First-principles data

At the r2SCAN level, Gd2Fe2I (space group P-6m2) shows a theoretical density of 7.31 g/cm³, an energy above the convex hull of competing phases of 20 meV per atom, a cohesive energy (E_coh) of 4.17 eV/atom and a total density of states (TDOS) at E_F of 0.72 per eV per atom.
According to r2SCAN, PtGe2 (space group Pnnm) has a magnetization M of 0.00 μB/atom.
According to r2SCAN, LiSiON (space group P4_2/m) has a magnetization M of 0.00 μB/atom.
At the HSE06 level, Ba2TaSbO6 (space group Fm-3m) shows a computed band-gap energy of 2.81 eV.
At the RPBE energies in a Boltzmann average over cells with 0 to 3 CO level, Au3Pd/Os/Ir(111) at +0.8% strain, 90 °C shows a CO coverage θ of 0.001 ML.
According to VASP (PBEsol, Makov-Payne), a four-coordinate vacancy with one Mg neighbor in the polar phase of HfO2 at a relative chemical potential Δμ(O) of −2 eV has a trap depth of the first electron of 1.32 eV, an E_rel (first electron) of 1.13 eV and an effective electron correlation energy U of 0.242 eV.
At the r²SCAN+rVV10 level, Ni3Ag2Ge (space group P-3) shows a computed band-gap energy of 0.00 eV.
At the r2SCAN level, Sn2OSe (space group Pnma) shows an atomic volume of 23.3 Å3/atom.